Calculated properties

We ran DFT (r2SCAN) on ScZr<sub>3</sub>Co<sub>4</sub> (Pmmm) and found that its theoretical band gap is 0.00 eV.

When CsCoScF6 (C2/m) is calculated with hybrid DFT (HSE06), the theoretical band gap is 5.10 eV.